{"formula": "polar o-HfO2 with 12.5% of the cations replaced by Sc and 3.12% of the O sites left vacant as compensation", "case": "at zero stress, single quasirandom Hf28Sc4O62 supercell without domain walls, tensor axes: 1 long axis, 3 along P (P = 0 in fluorite)", "xc": "DFT-LDA", "remark": "not checked against measurements", "d33 [pm/V]": -1.9, "d31 [pm/V]": 0.1, "d32 [pm/V]": -1.7, "d15 [pm/V]": 0.1, "d24 [pm/V]": 8.4, "d33,f (clamped film, along c) [pm/V]": -2.51}
{"formula": "polar orthorhombic (Pca21) HfO2 with In on 6.25% of the cation sites and Ta on 6.25% of the cation sites", "case": "stress-free, one quasi-random Hf28In2Ta2O64 cell, single domain, axis 1 the long one and 3 along the polarization as counted from fluorite", "xc": "r2SCAN+rVV10", "remark": "not checked against measurements", "d33 [pm/V]": -2.1, "d31 [pm/V]": -3.4, "d32 [pm/V]": -1.6, "d15 [pm/V]": -2.7, "d24 [pm/V]": 6.6, "d33,f (clamped film, along c) [pm/V]": -3.57}
{"formula": "polar o-Hf0.5Zr0.5O2 with 12.5% of the cations replaced by Lu and 3.12% of the O sites left vacant as compensation", "case": "at zero stress, single quasirandom Hf14Zr14Lu4O62 supercell without domain walls, tensor axes: 1 long axis, 3 along P (P = 0 in fluorite)", "xc": "r2SCAN meta-GGA", "remark": "not checked against measurements; functionals disagree widely", "d33 [pm/V]": -0.4, "d33,f (clamped film, along c) [pm/V]": -1.07}
{"formula": "Pca21-phase HfO2 doped with 12.5% Y and 6.25% Ti (cation-site basis) and containing 3.12% compensating O vacancies (O-site basis)", "case": "at zero stress, single quasirandom Hf26Y4Ti2O62 supercell without domain walls, tensor axes: 1 long axis, 3 along P (P = 0 in fluorite)", "xc": "r2SCAN meta-GGA", "remark": "not checked against measurements; the polar phase is strongly distorted", "d33 [pm/V]": -0.8, "d31 [pm/V]": -1.7, "d32 [pm/V]": -0.7, "d15 [pm/V]": -0.2, "d24 [pm/V]": 9.1, "d33,f (clamped film, along c) [pm/V]": -1.44}
{"formula": "polar o-ZrO2 with 18.8% of the cations replaced by Sb and 4.69% of the O sites left vacant as compensation", "case": "at zero stress, single quasirandom Zr26Sb6O61 supercell without domain walls, tensor axes: 1 long axis, 3 along P (P = 0 in fluorite)", "xc": "DFT-LDA", "remark": "not checked against measurements; uncertain, as one strain is very soft", "d33 [pm/V]": -1.8, "d31 [pm/V]": -2.0, "d32 [pm/V]": -2.9, "d15 [pm/V]": -4.1, "d24 [pm/V]": 7.1}
{"formula": "wurtzite AlN with B on 4.17% of the cation sites", "case": "stress-free, one quasi-random Al46B2N48 cell, single domain", "xc": "HSE06 hybrid DFT", "remark": "the same calculation in r2SCAN+rVV10 missed its lab check", "d33 [pm/V]": 5.0, "d31 [pm/V]": -2.1, "d15 [pm/V]": -2.3, "d33,f (clamped film, along c) [pm/V]": 3.85}
{"formula": "wurtzite AlN with 33.3% Sb on the cation sublattice", "case": "zero pressure, one Al32Sb16N48 SQS, single-domain state", "xc": "r2SCAN+rVV10", "remark": "this method missed its lab check; the gap is narrow, which makes responses unsure; functionals disagree widely", "d33 [pm/V]": 3.6, "d33,f (clamped film, along c) [pm/V]": 3.37}
{"formula": "wurtzite Al0.75Sc0.25N co-doped with Be on 4.17% of cation sites and O on 4.17% of anion sites", "case": "zero pressure, one Al34Sc12Be2N46O2 SQS, single-domain state", "xc": "r2SCAN+rVV10", "remark": "this method missed its lab check", "d33 [pm/V]": 15.6, "d31 [pm/V]": -5.8, "d15 [pm/V]": -2.4, "d33,f (clamped film, along c) [pm/V]": 9.57}
{"formula": "nitrogen-doped polar orthorhombic HfO2 (space group Pca2_1), N on 6.25% of anion sites, compensating V_O on 3.12% of O sites", "case": "zero external stress, Hf32O58N4 periodic cell, one domain, index 1 for the long axis and 3 for the polar axis, pointing along P relative to fluorite", "xc": "r2SCAN meta-GGA", "remark": "not checked against measurements", "d33 [pm/V]": 0.1, "d31 [pm/V]": -1.5, "d32 [pm/V]": -1.7, "d15 [pm/V]": -1.4, "d24 [pm/V]": 11.1, "d33,f (clamped film, along c) [pm/V]": -0.85}
{"formula": "Pca21-phase Hf0.5Zr0.5O2 doped with 3.12% Gd and 3.12% Ga (cation-site basis) and containing 1.56% compensating O vacancies (O-site basis)", "case": "at zero stress, single quasirandom Hf15Zr15GdGaO63 supercell without domain walls, tensor axes: 1 long axis, 3 along P (P = 0 in fluorite)", "xc": "DFT (PBEsol)", "remark": "not checked against measurements", "d33 [pm/V]": -1.8, "d31 [pm/V]": -1.7, "d32 [pm/V]": -2.4, "d15 [pm/V]": -1.8, "d24 [pm/V]": 11.0, "d33,f (clamped film, along c) [pm/V]": -3.15}
{"formula": "wurtzite GaN with Be on 4.17% of the cation sites and Sn on 4.17% of the cation sites", "case": "stress-free, one quasi-random Ga44Be2Sn2N48 cell, single domain", "xc": "r2SCAN meta-GGA", "remark": "the same calculation in r2SCAN+rVV10 missed its lab check", "d33 [pm/V]": 2.5, "d31 [pm/V]": -1.3, "d15 [pm/V]": -2.8, "d33,f (clamped film, along c) [pm/V]": 1.87}
{"formula": "wurtzite GaN co-doped with Be on 8.33% of cation sites and O on 8.33% of anion sites", "case": "zero pressure, one Ga44Be4N44O4 SQS, single-domain state", "xc": "r2SCAN+rVV10", "remark": "this method missed its lab check", "d33 [pm/V]": 2.7, "d31 [pm/V]": -0.6, "d15 [pm/V]": -1.3, "d33,f (clamped film, along c) [pm/V]": 2.41}
{"formula": "wurtzite ZnO with 4.17% Ca on the cation sublattice", "case": "zero pressure, one Zn46Ca2O48 SQS, single-domain state", "xc": "r2SCAN meta-GGA", "remark": "the same calculation in r2SCAN+rVV10 missed its lab check", "d33 [pm/V]": 13.7, "d31 [pm/V]": -6.6, "d15 [pm/V]": -13.1, "d33,f (clamped film, along c) [pm/V]": 6.49}
{"formula": "wurtzite ZnO with 16.7% Cd on the cation sublattice", "case": "zero pressure, one Zn40Cd8O48 SQS, single-domain state", "xc": "DFT-LDA", "remark": "the same calculation in r2SCAN+rVV10 missed its lab check; the gap is narrow, which makes responses unsure", "d33 [pm/V]": 14.9, "d31 [pm/V]": -7.4, "d15 [pm/V]": -16.7, "d33,f (clamped film, along c) [pm/V]": 6.54}
{"formula": "(Sr, Ti)-codoped w-AlN with Sr on 4.17% and Ti on 4.17% of cation sites", "case": "zero pressure, one Al44Sr2Ti2N48 SQS, single-domain state", "xc": "r2SCAN meta-GGA", "remark": "the same calculation in r2SCAN+rVV10 missed its lab check", "d33 [pm/V]": 6.3, "d31 [pm/V]": -2.4, "d15 [pm/V]": -3.0, "d33,f (clamped film, along c) [pm/V]": 4.75}
{"formula": "polar orthorhombic Hf0.75Zr0.25O2 (S.G. 29, Pca21), 3.12% O site vacancies, uncompensated", "case": "at zero stress, single quasirandom Hf24Zr8O62 supercell without domain walls, tensor axes: 1 long axis, 3 along P (P = 0 in fluorite)", "xc": "r2SCAN+rVV10", "remark": "not checked against measurements", "d33 [pm/V]": -3.6, "d31 [pm/V]": -1.9, "d32 [pm/V]": -1.9, "d15 [pm/V]": -2.2, "d24 [pm/V]": 6.8, "d33,f (clamped film, along c) [pm/V]": -4.92}
{"formula": "Ga,Ta-codoped polar orthorhombic ZrO2 (Pca2₁) with 3.12% Ga and 3.12% Ta on the cation sites", "case": "at zero stress, single quasirandom Zr30GaTaO64 supercell without domain walls, tensor axes: 1 long axis, 3 along P (P = 0 in fluorite)", "xc": "DFT-LDA", "remark": "not checked against measurements", "d33 [pm/V]": -3.4, "d31 [pm/V]": -1.7, "d32 [pm/V]": -3.0, "d15 [pm/V]": -2.6, "d24 [pm/V]": 10.0, "d33,f (clamped film, along c) [pm/V]": -5.00}
{"formula": "wurtzite-type BeO", "case": "stress-free, single domain", "xc": "r2SCAN meta-GGA", "remark": "not checked against measurements", "d33 [pm/V]": 0.6, "d31 [pm/V]": -0.3, "d15 [pm/V]": -0.2, "d33,f (clamped film, along c) [pm/V]": 0.47}
{"formula": "Ga,Nb-codoped polar orthorhombic ZrO2 (Pca2₁) with 6.25% Ga and 6.25% Nb on the cation sites", "case": "at zero stress, single quasirandom Zr28Ga2Nb2O64 supercell without domain walls, tensor axes: 1 long axis, 3 along P (P = 0 in fluorite)", "xc": "r2SCAN meta-GGA", "remark": "not checked against measurements", "d33 [pm/V]": -1.9, "d31 [pm/V]": -8.5, "d32 [pm/V]": -3.3, "d15 [pm/V]": -6.9, "d24 [pm/V]": 12.2, "d33,f (clamped film, along c) [pm/V]": -4.80}
{"formula": "Al,Ta-codoped polar orthorhombic ZrO2 (Pca2₁) with 12.5% Al and 12.5% Ta on the cation sites", "case": "at zero stress, single quasirandom Zr24Al4Ta4O64 supercell without domain walls, tensor axes: 1 long axis, 3 along P (P = 0 in fluorite)", "xc": "DFT-LDA", "remark": "not checked against measurements; uncertain, as one strain is very soft", "d33 [pm/V]": -2.1, "d31 [pm/V]": -4.8, "d32 [pm/V]": -2.2, "d15 [pm/V]": -2.5, "d24 [pm/V]": 20.7}
{"formula": "Pca21-phase ZrO2 doped with 3.12% La and 3.12% Y (cation-site basis) and containing 1.56% compensating O vacancies (O-site basis)", "case": "at zero stress, single quasirandom Zr30LaYO63 supercell without domain walls, tensor axes: 1 long axis, 3 along P (P = 0 in fluorite)", "xc": "r2SCAN+rVV10", "remark": "not checked against measurements", "d33 [pm/V]": -3.1, "d31 [pm/V]": -1.7, "d32 [pm/V]": -4.0, "d15 [pm/V]": -2.8, "d24 [pm/V]": 8.0, "d33,f (clamped film, along c) [pm/V]": -4.89}
{"formula": "polar orthorhombic (Pca21) Hf0.5Zr0.5O2 with Ce on 9.38% of the cation sites", "case": "stress-free, one quasi-random Zr15Hf14Ce3O64 cell, single domain, axis 1 the long one and 3 along the polarization as counted from fluorite", "xc": "HSE06 hybrid DFT", "remark": "not checked against measurements", "d33 [pm/V]": -1.9, "d31 [pm/V]": -4.2, "d32 [pm/V]": -1.8, "d15 [pm/V]": -3.7, "d24 [pm/V]": 6.7, "d33,f (clamped film, along c) [pm/V]": -3.63}
{"formula": "wurtzite GaN with Sb on 16.7% of the cation sites", "case": "stress-free, one quasi-random Ga40Sb8N48 cell, single domain", "xc": "HSE06 hybrid DFT", "remark": "the same calculation in r2SCAN+rVV10 missed its lab check", "d33 [pm/V]": 0.9, "d31 [pm/V]": -0.3, "d15 [pm/V]": -3.0, "d33,f (clamped film, along c) [pm/V]": 0.74}
{"formula": "(Li, V)-codoped w-AlN with Li on 4.17% and V on 4.17% of cation sites", "case": "zero pressure, one Al44Li2V2N48 SQS, single-domain state", "xc": "DFT (PBEsol)", "remark": "the same calculation in r2SCAN+rVV10 missed its lab check", "d33 [pm/V]": 7.6, "d31 [pm/V]": -3.0, "d15 [pm/V]": -2.8, "d33,f (clamped film, along c) [pm/V]": 5.54}
{"formula": "layer-ordered wurtzite AlN with Y on 8.33% of cation sites, all in every second (0001) cation layer", "case": "Al44Y4N48 periodic cell, no epitaxial constraint, relaxed lattice, free of domain walls", "xc": "DFT-LDA", "remark": "the same calculation in r2SCAN+rVV10 missed its lab check", "d33 [pm/V]": 7.7, "d31 [pm/V]": -3.2, "d15 [pm/V]": -4.0, "d33,f (clamped film, along c) [pm/V]": 5.36}
{"formula": "wurtzite Al0.67Sc0.33N with Zn on 2.08% of the cation sites and O on 2.08% of the anion sites", "case": "stress-free, one quasi-random Al31Sc16ZnN47O cell, single domain", "xc": "HSE06 hybrid DFT", "remark": "the same calculation in r2SCAN+rVV10 missed its lab check", "d33 [pm/V]": 27.6, "d31 [pm/V]": -9.6, "d15 [pm/V]": -2.4, "d33,f (clamped film, along c) [pm/V]": 14.41}
{"formula": "wurtzite Al0.67Sc0.33N:Si with 18.8% cation-site substitution and 6.25% of cation sites vacant for charge compensation", "case": "zero pressure, one Al20Sc16Si9N48 SQS, single-domain state", "xc": "r2SCAN+rVV10", "remark": "this method missed its lab check", "d33 [pm/V]": 22.7, "d31 [pm/V]": -7.7, "d15 [pm/V]": -1.9, "d33,f (clamped film, along c) [pm/V]": 13.25}
{"formula": "polar orthorhombic (Pca21) ZrO2 with La on 12.5% of the cation sites, Ce on 6.25% of the cation sites and compensating vacancies on 3.12% of the O sites", "case": "stress-free, one quasi-random Zr26La4Ce2O62 cell, single domain, axis 1 the long one and 3 along the polarization as counted from fluorite", "xc": "r2SCAN meta-GGA", "remark": "not checked against measurements; the polar phase is strongly distorted", "d33 [pm/V]": -0.8, "d31 [pm/V]": -1.4, "d32 [pm/V]": -1.5, "d15 [pm/V]": 2.7, "d24 [pm/V]": 8.4, "d33,f (clamped film, along c) [pm/V]": -1.79}
{"formula": "polar o-ZrO2 with 18.8% of the cations replaced by Y and 4.69% of the O sites left vacant as compensation", "case": "at zero stress, single quasirandom Zr26Y6O61 supercell without domain walls, tensor axes: 1 long axis, 3 along P (P = 0 in fluorite)", "xc": "HSE06 hybrid DFT", "remark": "not checked against measurements; the polar phase is strongly distorted; a more distorted form of the stress-free polar phase is lower", "d33 [pm/V]": 0.3, "d31 [pm/V]": 2.2, "d32 [pm/V]": -1.3, "d15 [pm/V]": 3.8, "d24 [pm/V]": 12.0, "d33,f (clamped film, along c) [pm/V]": 0.31}
{"formula": "wurtzite ZnO:Y with 8.33% cation-site substitution and 4.17% of cation sites vacant for charge compensation", "case": "zero pressure, one Zn42Y4O48 SQS, single-domain state", "xc": "DFT-LDA", "remark": "the same calculation in r2SCAN+rVV10 missed its lab check; uncertain, as one strain is very soft; functionals disagree widely", "d33 [pm/V]": 14.0}
{"formula": "(Be, Sn)-codoped w-GaN with Be on 8.33% and Sn on 8.33% of cation sites", "case": "zero pressure, one Ga40Be4Sn4N48 SQS, single-domain state", "xc": "DFT (PBEsol)", "remark": "the same calculation in r2SCAN+rVV10 missed its lab check", "d33 [pm/V]": 3.0, "d31 [pm/V]": -1.6, "d15 [pm/V]": -3.3, "d33,f (clamped film, along c) [pm/V]": 2.17}
{"formula": "wurtzite AlN with Sr on 25% of the cation sites and Zr on 25% of the cation sites", "case": "stress-free, one quasi-random Al24Sr12Zr12N48 cell, single domain", "xc": "HSE06 hybrid DFT", "remark": "the same calculation in r2SCAN+rVV10 missed its lab check", "d33 [pm/V]": 25.7, "d31 [pm/V]": -9.1, "d15 [pm/V]": -5.0, "d33,f (clamped film, along c) [pm/V]": 13.24}